Simulation summary

With harmonic transition-state theory on r2SCAN+rVV10//rev-vdW-DF2, we obtain for the reaction Al(CH3)3F* + MoO2F* → Al(CH3)2F* + MoO2(CH3)F* on Mo(110) (remark: the same calculation in rev-vdW-DF2 missed its lab check on barriers; a pose with a barely broken bond is lower; close to its periodic image, so may depend on the cell's size; only an estimate, as no saddle converged) a common logarithm of the rate constant of the back reaction in s⁻¹ per site, at 300 °C and unit coverages of 6.5.